DFT results

We ran r2SCAN+rVV10 on SiH2Cl2 adsorbate on the (101) surface of α-cristobalite SiO2 bearing 2.4 Me3SiO– and 2.4 OH groups per nm² (non-dissociative adsorption, θ = 0.61 nm⁻²) (remark: not checked against measurements; distant slab atoms move, so it may depend on the cell's size; one of several forms of this termination) and found that its adsorption energy (negative if bound) is -0.45 eV.